formula, system, theory, remark, ΔH_rxn(298 K) [eV]
reaction Ru(cymene)(chd)(g) → Ru(s) + cyclo[C(C(CH2)(CH3))CHCHC(CH3)CHCH](g) + C6H6(g) + 2 H2(g), "chd: 1,3-cyclohexadiene, cymene: p-cymene", ωB97M(2) with measured sublimation enthalpies, the same calculation in ωB97M-V missed its lab check, 0.96
the reaction Mo((CH3)3CN)2(N(CH3)2)2(g) + 2 BH3(g) → Mo(s) + 2 BH2N(CH3)2(g) + 8/3 CH3CHCH2(g) + 2 H2(g) + N2(g), -, ωB97M-V with measured sublimation enthalpies, this method missed its lab check, -2.83